{"formula": "amorphous SiO2 with 4.1 Si-CH3 per nm²", "case": "C atom (in a molecule with no bond to the surface; bonded to O and Co; one of 6 alike) of intact adsorbed dicobalt hexacarbonyl tert-butylacetylene, coverage 0.69 per nm²", "xc": "r²SCAN ΔSCF on r²SCAN+rVV10 geometries", "remark": "its lab check passed, but had no case like this; one small patch, and a learned potential made the glass; less sure, as electrons probably drifted into a level that the hole pulls down", "C 1s core-level binding energy (CLBE, from the surface's pre-adsorption vacuum level, aligned to one measured peak) [eV]": 292.31}